Computed values

Compound  Symmetry  Case  Theory  Remark  Result  experiment
C1 Ge6 Nb10  P-31m, trigonal  (10-10) slab  r2SCAN  -  work function Φ 4.63 eV  -
Cu3 Fe2 Mg1 O8  R-3m, rhombohedral  neutral V_O center, O-rich limit  r²SCAN+U  -  formation enthalpy 1.83 eV  -
Ti3Zn3N  Fd-3m  -  r2SCAN  the magnetic order is undecided  maximum local moment m_max 0.19 μ_B; spontaneous magnetization 0.00 T; modulus of the electron spin polarization P(E_F) 0.00 %; lowest energy among non-FM spin configurations, referenced to FM -1 meV per magnetic atom  -
rock-salt magnesium selenide  -  -  evGW0  -  calculated band gap 3.64 eV  MgSe (zinc blende, F-43m): band gap 4.05 eV (300 K)